Simulation summary

clean Cu(111), N atom (in C4H12N2Ti; bonded to 2 C and Ti; one of 2 alike) of the adsorbed product of the step Ti(NMe2)3* → Ti(NMe2)2* + NMe2* (earlier: Ti(NMe2)4 dissociates at its bond to NMe2), coverage 1.14 per nm² by RPBE ΔSCF on r²SCAN+rVV10 geometries (remark: not checked against measurements; the product may have lower forms; the hole is probably overscreened in this small cell) => N 1s BE shift vs. N bonded to 2 C and Ti in Ti(NMe2)4(g) (adsorbate-free surface WF added) -0.07 eV
anatase TiO$_2$, substitutional bismuth impurity at the titanium site (Bi$_\text{Ti}$), net spin 1 μB at charge 0 and 0 μB at charge -1 by DD-r²SCAN (remark: one charge is never the lowest (negative U)) => acceptor ionization energy (0/1-) 2.53 eV, (0/1-) charge transition level below the CBM 1.44 eV
N on O's site with added H near the interface of amorphous Al2O3 on β-Ga2O3(-201), 5.9 Å into the β-Ga2O3 from interface 1 by HSE06 (remark: one site in one model; shallow levels aren't counted; its depth differs with its charge) => most stable charge state q with Fermi level at the valence-band maximum of β-Ga$_2$O$_3$ 1 e, preferred charge state for Fermi level at CBM (β-Ga$_2$O$_3$) 0.00 e
α-cristobalite SiO$_2$(101) surface with 4.9 single silanol groups per nm², surface O atom (bonded to Si, and to Ge of the adsorbate; 0.1 Å above the adsorbate-free surface's top heavy atom) beside the adsorbed product of the step O-Ge(OMe)3* + Sb(SiMe3)3 → O-Ge(OMe)2(Sb(SiMe3)2)* + SiMe3(OMe) (earlier: Ge(OMe)4 binds at O-H and loses OMe as MeOH), coverage 0.61 per nm² by r²SCAN on r²SCAN+rVV10 geometries (remark: the product may have lower forms; less sure, as electrons probably drifted into a level that the hole pulls down) => Q$_{Bader}$ of O (final state, incl. core-hole charge) -0.84 e
ZrSi2 (Cmcm), interstitial Ar, another low site, Ar takes a site of Si and pushes that atom out, Ar next to 2 Zr and 7 Si, host Si displaced off the lattice sites, 0.66 Å from the nearest ideal Si site by r²SCAN => energy quantum of the softest of the three localised argon vibrations with the host held fixed 22 meV, second-lowest of the three local vibrational mode energies of Ar (host atoms fixed) 23 meV, highest vibrational mode energy ħω of Ar (host atoms fixed) 43 meV
BH$_2$ adsorbed on Cl-precovered Ir(111) with 7.8 Cl atoms per nm², 1.03 nm² cell by r²SCAN+rVV10//rev-vdW-DF2 (remark: the same calculation in rev-vdW-DF2 missed its lab check on clean surfaces; the layer rearranges into a higher form than its reference, and a lower one may exist; an adsorbed state may be short-lived; the search may have missed a lower arrangement of the layer) => E$_{form}$ using BH$_3$ gas and H$_2$ gas as references -1.73 eV, ΔE$_{ads}$ relative to the clean surface (positive = weaker adsorption) 0.89 eV
In-Ga-Zn oxide (amorphous, 1:3:6 metal atomic ratio), Ga atom (bonded to 4 O; 2.58 Å from the defect) at an O vacancy (charge +2; the missing O was bonded to 1 Ga and 3 Zn; nearest metals Zn at 1.7 Å, Ga at 2.3 Å, Ga at 2.6 Å, Zn at 2.8 Å and Zn at 2.8 Å) by LAK on r²SCAN geometries (remark: such values missed their lab check; a learned potential made the glass; includes a lasting rearrangement of the glass) => nuclear quadrupole coupling constant C_Q of ⁷¹Ga 11.3 MHz
gaseous FeF2(CO), name: carbonyldifluoroiron by binary-encounter-Bethe (BEB) theory on G0W0 levels//ωB97X-D3(BJ) (remark: not checked against measurements) => Maxwellian electron-impact ionization rate coefficient at T$_e$ = 2 eV 7.2e-17 m³/s, Maxwellian electron-impact ionization rate coefficient at T$_e$ = 3 eV 7.8e-16 m³/s, Maxwellian electron-impact ionization rate coefficient at T$_e$ = 5 eV 6.6e-15 m³/s, Maxwellian electron-impact ionization rate coefficient at T$_e$ = 10 eV 4.3e-14 m³/s
Dy2O3 (Ia-3), Se on O's site by r²SCAN with HSE06 band edges + a polaron self-interaction correction (remark: a charge may not be stable; the host's gap may be too narrow; 4f levels left out) => (2+/1+) charge transition level above the VBM 1.84 eV, (2+/1+) charge transition level below the CBM 3.61 eV, (1+/0) charge transition level above the VBM 1.94 eV, donor ionization energy (1+/0) 3.51 eV
added Ag atom in a-GeSe$_2$, charge -1, mean over cells' lowest sites by r²SCAN (remark: a learned potential made the glass; the guest binds to a flaw of the glass in some cells) => net Bader charge of Ag 0.34 e, total magnetization 0.0 μB
a-Ta$_2$O$_5$ functionalized with OH at 4.7 groups/nm², surface O atom (bonded to 2 Ta; 2.0 Å below the adsorbate-free surface's top heavy atom) beside the adsorbed product of the step O-H* + O-AlMe2* → (O)2AlMe* + CH4 (earlier: AlMe3 monomer binds at O-H and loses Me as CH4), coverage 0.79 per nm² by r²SCAN ΔSCF on r²SCAN+rVV10 geometries (remark: its lab check passed, but had no case like this; one small patch, and a learned potential made the glass; the surface is metastable, as it has a lower form; the product may have lower forms) => BE(O 1s) relative to E$_{vac}$ of the surface prior to adsorption (single-line experimental calibration) 534.92 eV, binding energy offset of the oxygen 1s photoemission peak from the substrate's own peak -0.31 eV, initial-state contribution to the substrate-referenced oxygen 1s binding-energy shift -0.41 eV, ΔBE_final(O 1s) vs. substrate peak 0.10 eV
N replacing O near the interface of an amorphous Al$_2$O$_3$ layer on amorphous InGaZnO$_4$, 2.5 Å into the amorphous InGaZnO4 from interface 1 by r²SCAN (remark: one site in one model; the glass itself may hold the carrier; includes a wider rearrangement of the stack; the same calculation in HSE06 missed its lab check) => ε(+5/-1) − E$_{VBM}$, a-InGaZnO$_4$ 1.17 eV
monoclinic HfO$_2$, substitutional lutetium impurity at the hafnium site (Lu$_\text{Hf}$), charge 0, spin 1/2, about C1 symmetry, nucleus: Hf with 7 O at 2.04 to 2.20 Å, 2.11 Å from the atom with the most spin by r²SCAN on HSE06 geometries (remark: a lower, rearranged state exists) => local spin population from Voronoi analysis -0.015 electrons
Si-C cleavage by HF(aq) in SiF$_3$-CH$_2$Si(OH)$_3$ (cluster model for SiC or SiCO), 3 further explicit waters, etchant at 1 mol/L, associative path by ωB97M-V/SMD//B3LYP-D4 (remark: this method missed its lab check) => contribution of the gas-phase electronic energy to Δ‡G at T = 25 °C 159.3 kJ mol⁻¹, solvation contribution to the Gibbs free energy of activation (implicit solvent, 25 °C) -80.8 kJ mol⁻¹, ZPE correction to the activation free energy at 25 °C 1.6 kJ mol⁻¹, thermal enthalpy correction to ΔG‡ (excluding ZPE) at 25 °C -0.8 kJ mol⁻¹, entropic contribution (−TΔS‡) to the Gibbs free energy of activation at 25 °C 55.1 kJ mol⁻¹
a-Ni$_{36}$Al$_{24}$C$_{40}$, melt-quenched, atoms at rest by r²SCAN + Kubo-Greenwood on PBEsol geometries (remark: this method missed its lab check on glasses; some light atoms bonded to each other; not fully relaxed; a learned potential made the glass) => ρ$_{res}$ 298 uOhm cm
amorphous In-Ga oxide (In:Ga = 2:1), In atom (bonded to 6 O; 3.84 Å from the defect) at an O vacancy (charge 0; the missing O was bonded to 2 In and 1 Ga; nearest metals Ga at 1.6 Å, In at 1.9 Å, In at 2.6 Å, Ga at 3.1 Å and In at 3.6 Å) by r²SCAN (remark: such values missed their lab check, which had only other elements; a learned potential made the glass) => C_Q (e²qQ/h) of ¹¹⁵In -237 MHz, EFG asymmetry parameter η 0.72
Si$_{0.75}$Ge$_{0.25}$(110)/SiO$_2$ heterostructure with the Si$_{0.75}$Ge$_{0.25}$ epitaxially strained to Si, added F atom (bonded to 1 Si at 1.60 Å; 0.5 Å into the amorphous SiO2 from the interface) at a Si dangling bond (backed by three Si, a centre of the Pb family) with added F (charge 0; 0.1 Å into the Si0.75Ge0.25 from the interface) in a stack by PBEsol ΔSCF on HSE06 geometries (remark: atoms' shifts narrowly missed their lab check; one small model of the interface) => F 1s BE referenced to the Si$_{0.75}$Ge$_{0.25}$ VBM (calibrated to a single experimental peak) 685.16 eV
reaction HCHO* → CH$_2$* + O* on Ru(0001) precovered with 1.3 DMBD per nm², 1.59 nm² cell, dmbd: 2,3-dimethylbutadiene by harmonic transition-state theory on rev-vdW-DF2 (remark: this method missed its lab check on clean surfaces' barriers; any barrier to entering the layer is left out) => base-10 logarithm of the reaction probability per incident gas molecule at 300 °C, if not blocked by the layer 0.0
In-Ga-Zn oxide (amorphous, 5:1:6 metal atomic ratio), O atom (bonded to 3 In and 1 Ga at 1.90 to 2.29 Å), defect-free, quenched sample 6 by r²SCAN with semicore states (remark: such values missed their lab check; a learned potential made the glass) => C_Q(¹⁷O) -2.07 MHz
the reaction CH3CH2I* → CH2CH2I* + H* on Mo(110) precovered with 8.9 Cl per nm², 1.12 nm² cell by harmonic transition-state theory on r²SCAN+rVV10//rev-vdW-DF2 (remark: the same calculation in rev-vdW-DF2 missed its lab check on clean surfaces' barriers; the barrier may be too high, as the path starts above the reactants' lowest state; the layer rearranges into a higher form than its reference, and a lower one may exist) => log10 k$_f$(200 °C) in s⁻¹ -4.5, log10 k$_f$(300 °C) in s⁻¹ -1.7, log10 k$_f$(400 °C) in s⁻¹ 0.3, base-10 logarithm of the reaction probability per incident gas molecule at 300 °C, if not blocked by the layer -15.0
pseudomorphic Pd on bare cubic TaN(100) by RPBE (remark: the same calculation in r2SCAN+rVV10 missed its lab check on wetting; this method wrongly makes the bulk metal magnetic; depends on the slab's thickness, as the crystal is unstable; a layer relaxed to another structure in this method; includes a change of the substrate itself; a soft, vacancy-free slab, unlike the real crystal) => energy change per atom on transferring metal from its unstrained bulk to monolayer 2 -0.12 eV
tetragonal perovskite PbTiO$_3$, interstitial nitrogen (N$_\text{i}$), in the growth that favours it most, with chemical potentials relative to the elements of -1.03 eV for N by r²SCAN with HSE06 band edges (remark: a lower state may be missing; not checked against measurements) => E$_{form}$ at the VBM (q = +5) 2.29 eV
Ge, nitrogen–vacancy pair (V$_\text{Ge}$–N$_\text{Ge}$), at the measured lattice, charge -1, atom: Ge with 3 Ge at 2.49 to 2.50 Å, 2.0 Å from the defect by r²SCAN (remark: the ground state's spin is unsure) => Ge Bader charge q (ground state) 0.01 e, change in Ge Bader charge relative to the perfect crystal 0.01 e
decomposition of surface-bound SiH$_2$F$_2$ to surface-bound SiH$_2$F and fluorine adatom on Rh(100) by rev-vdW-DF2 (remark: this method missed its lab check; the path may rise further; it probably has a faster way to split; only an estimate, as no saddle converged; a reactant or product has no intact minimum; further bonds break past the saddle) => apparent activation energy relative to the gas-phase reactant -0.20 eV
HfZrO$_4$ (Pc), tungsten–lanthanum complex (W$_\text{Hf}$–La$_\text{Hf}$), polar orthorhombic phase, Hf and Zr in alternate (001) planes, charge -1, spin 1, about C1 symmetry by DD-PBE0 on HSE06 geometries => net unpaired spin on all hafnium atoms combined 0.02 electrons, net unpaired spin on all lanthanum atoms combined 0.00 electrons, net unpaired spin on all oxygen atoms combined 0.42 electrons, net unpaired spin on all tungsten atoms combined 1.50 electrons, net unpaired spin on all zirconium atoms combined 0.06 electrons
the aqueous cleavage of the Si-O bond of Si(OH)3-OB(OH)3⁻ (a cluster model of borosilicate glass) by two HF, 3 further explicit waters, etchant at 1 mol/L, its parts already together, associative path by LC-ωPBE-D3(BJ)/SMD//B3LYP-D4 (remark: this method missed its lab check) => largest free energy barrier at 25 °C measured from the reactants or any preceding minimum 61.6 kJ mol⁻¹, per-bond log10 TST rate (rate in s⁻¹) for 1 M preassociated etchant at T = 25 °C 2.0
gaseous SbCl2(OiPr), name: dichloro(isopropoxo)antimony by ωB97X-D3(BJ) => Hirshfeld partial charge on antimony 0.54 e, per-atom Cl Hirshfeld charge -0.19 e, net charge on the O-i-Pr group from Hirshfeld population analysis -0.17 e
thermal ALD of cobalt films on Co(0001) from [Co(acac)2] with consecutive O$_2$ and CH$_3$OH exposures, doses: 10 Pa for 2 s then 100 Pa for 10 s then 100 Pa for 10 s, with 5 s purges, acac: acetylacetonate by a mean-field microkinetic model on r²SCAN+rVV10//rev-vdW-DF2 (worse than guessing on published processes) (remark: this model missed its lab check; the model has no sink for the precursor's carbon, so any that stays limits growth; no sign that the precursor is stable; the precursor may be bound too weakly, as this method favours another spin; saturation is unsure, as dense layers rebuild the surface) => ALD process window, max. temperature (50–400 °C scanned) 400 °C
wurtzite AlN (P63mc), C on N's site next to Ga on Al's site, charge -1, C3v symmetry, atom: the defect's C, with 3 Al and 1 Ga as neighbours by RPBE at r²SCAN's lattice => largest wavenumber from the one-atom partial Hessian (rest of the lattice frozen) 771 cm-1
Zn$_2$SnO$_4$ (P$_{4122}$) with 25% of the Sn sites occupied by Ge (3.1×10²¹ cm⁻³), periodic array of neutral dopants, at the undoped r2SCAN lattice, no spin-orbit coupling by r²SCAN (remark: not checked against measurements) => ΔE on doping of the lowest split VBM level -0.019 eV, share of the valence-band-edge spectral weight in the lowest split level 23 %, energy shift upon doping of the second-lowest component of the split valence band maximum 0.029 eV, spectral weight w of the second-lowest-lying state split from the VB edge 51 %, shift upon doping of the third-lowest split VB-edge level 0.088 eV, spectral weight of the third-lowest VBM-derived level 23 %
amorphous Ga-Zn oxide (Ga:Zn = 1:2), O atom (bonded to 1 Ga and 2 Zn at 1.84 to 1.90 Å), defect-free, quenched sample 3 by LAK on r²SCAN geometries (remark: such values missed their lab check; a learned potential made the glass) => C_Q(¹⁷O) 4.82 MHz
a-InZnO (In:Zn = 1:2), Zn atom (neighbours O at 2.03, 2.06, 2.11 and 2.28 Å; H at 1.65 Å; nearest metal Zn at 2.80 Å; 1.65 Å from the defect) at an O vacancy holding one H (charge -1; as H on metal; the missing O was bonded to 4 Zn; nearest metals Zn at 1.7 Å, Zn at 1.8 Å, Zn at 2.3 Å, Zn at 3.2 Å and Zn at 3.4 Å) by LAK on r²SCAN geometries (remark: such values missed their lab check; a learned potential made the glass; it may ionize in a larger cell; metals trap two of the electrons, and in HSE06 such forms are almost never as stable as charge +1; includes a lasting rearrangement of the glass) => ⁶⁷Zn C_Q -17.0 MHz, EFG asymmetry parameter η 0.44